First-principles data

When Zr2RuOsFe2Sn2 (P-42m) is calculated with OFR2 (remark: doubtful: it includes the strain energy of another functional's geometry), the excess enthalpy over a mechanical mixture of P$\bar{4}$3m ZrRuFeSn and P$\bar{4}$3m ZrOsFeSn is -1.325 meV atom⁻¹.